First-principles data

Task: estimate the PBEsol (partly with r2SCAN force constants) + T-matrix and Boltzmann transport result for a Mo_Si center in 3C-SiC (F-43m) (charge +2, defect conc. 1E20 cm-3, w/o free-carrier scattering) (remark: the same calculation in r2SCAN missed its lab check on dopants that give free carriers; the defect's scattering is probably a little low; may not be converged in the phonon mesh; from a small supercell, whose images affect the defect strongly).
Answer: lattice contribution to thermal conductivity at 300 K including boundary scattering with L_b = 20 nm 27.7 W/(m·K), lattice contribution to thermal conductivity at 300 K including boundary scattering with L_b = 100 nm 56.1 W/(m·K) and lattice contribution to thermal conductivity at 300 K including boundary scattering with L_b = 1000 nm 88.8 W/(m·K)